Simulation summary

PBE predicts that ZrGe2SiO8 (C2) (+3% biaxial strain in the (001) plane) has an energy relative to the unstrained cell of 2.506 meV/atom and a mean in-plane stress, positive in tension of 0.764 GPa.

PBE+U gives Gd4Mn3Ga8Sn8 (P4/mmm) a largest spin moment on one atom of 6.950 μB.

MACE-MPA-0 (machine-learned potential) predicts that MnCuZnAl (P4mm) (at 8 GPa) has a volume of 12.5 Å³/atom.

r2SCAN predicts that Au2Ge (Fd-3m) has a density of 13.13 g/cm³, a mean distance to the nearest neighbour of 2.911 Å, a lattice constant a of 7.786 Å and a mean distance from the Ge site to its 16 nearest neighbours of 3.264 Å.

r2SCAN gives HfTi5C3N3 (Pm) a density of states within about 0.4 eV of the Fermi level of 0.307 states/eV per atom.

PBE+U predicts that KNaVO3 (C2/c) has a magnetic moment of 0.17 μB/atom.

PBE predicts that Cu2ScGaO4 (P-3m1) has a shear modulus (Hill average) of 48.71 GPa, a Young's modulus (Hill average) of 130.8 GPa, an elastic constant C11 of 198.6 GPa, an elastic constant C12 of 73.41 GPa and an elastic constant C13 of 93.41 GPa.

r2SCAN predicts that CuAu-ordered GaAlN2 (P-4m2) has a volume of 10.9 Å³/atom.

r2SCAN predicts that NbMoSi4 (Cmme) has a formation energy of -0.43 eV/atom.

PBE predicts that Ti2NbVSi4 (Pmm2) has a formation energy of -0.41 eV/atom.

SCAN predicts that CaTi2Sn2 (P4/nmm) (remark: doubtful) has a magnetic moment of 0.85 μB/atom.

r2SCAN gives YRh5 (P6/mmm) (remark: doubtful: it includes the strain energy of another functional's geometry) a formation energy of -0.33 eV/atom.

PBEsol predicts that GeSi2 (Imma) has a longest distance from Si to its first shell of neighbours of 2.407 Å.

SCAN gives Na2CuF4 (P2_1/c) (+2% uniaxial strain along [010]) a magnetic moment of 0.14 μB/atom.

PBE predicts that GeSe2 (P42/mnm) has a density of states within about 0.2 eV of the Fermi level of 0.529 states/eV per atom.

r2SCAN gives Sn2SeTe3 (Pm) a density of 5.974 g/cm³, a mean distance to the nearest neighbour of 2.842 Å, a lattice constant a of 6.380 Å, a lattice constant b of 4.189 Å, a lattice constant c of 7.439 Å and a β of the conventional cell of 102.2 °.

r2SCAN gives ZnNiF5 (P2_1/c) a magnetic moment of 0.00 μB/atom.

PBE gives KFeTe2 (C2/c) (+3% biaxial strain in the (010) plane) a magnetic moment of 0.00 μB/atom.

PET-OMat-S (machine-learned potential) predicts that LaNdH6 (R-3m) (-1% uniaxial strain along [11-20]) has a volume of 10.4 Å³/atom.

PBEsol gives CdInAlO4 (R3m) an elastic Debye temperature of 365.7 K.

PBE predicts that Co7GeSi (P3m1) (at 6 GPa) has a density of states within about 0.2 eV of the Fermi level of 1.090 states/eV per atom, a spin polarisation near the Fermi level of -58.81 % and a largest spin moment on one atom of 1.515 μB.

optB88-vdW predicts that β-cobalt has a magnetic moment of 1.62 μB/atom. Measurements on Co (Fm-3m) find a saturation moment per atom of 1.7 μB (close-packed cubic).

r2SCAN predicts that CaFe2Si2O8 (P-3c1) has a calculated gap between filled and empty bands at the mesh's k-points, which can be wider than the band gap (0 if under 0.1 eV) of 2.66 eV.

PET-OMat-S (machine-learned potential) predicts that La2AgZn (P4/mmm) has a bulk modulus of 45 GPa.